With PBEsol ΔSCF on r2SCAN+rVV10 geometries, we obtain for a C atom (in C16H41HfN4; bonded to 2 H, N and C; C-N 1.47 Å, C-C 1.52 Å; one of 5 alike) of reacted Hf(NEt2)4 (turned into C16H41HfN4 (with H from the slab, on O)) on monoclinic HfO2(-111) hydroxylated to 2.3 bridged and 2.3 terminal OH groups/nm² (coverage 0.57 per nm²) (remark: its lab check passed, but had no case like this; other products may be lower) a core-level C 1s binding energy (from the vacuum level of the adsorbate-free surface, calibrated to one measured line) of 290.24 eV.
Calculations on a C atom (in a molecule with no bond to the surface; bonded to 3 C and Ru; one of 2 alike) of intact adsorbed tricarbonyl(2,3-dimethylbutadiene)ruthenium on amorphous Al2O3 with 7.2 OH per nm² (coverage 0.90 per nm²) with r2SCAN ΔSCF on r2SCAN+rVV10 geometries (remark: its lab check passed, but had no case like this; one small patch, and a learned potential made the glass; the surface is metastable, as it has a lower form) yield a core-level C 1s binding energy (from the vacuum level of the adsorbate-free surface, calibrated to one measured line) of 290.55 eV.
Calculations on a C atom (bonded to 2 H, C and Si) of intact adsorbed Si(nPr)(OMe)3 on clean Ru(0001) surface (coverage 0.63 per nm²) with PBEsol ΔSCF on r2SCAN+rVV10 geometries (remark: its lab check passed, but had no case like this) yield a core-level C 1s binding energy (from the Fermi level, calibrated to one measured line) of 284.27 eV.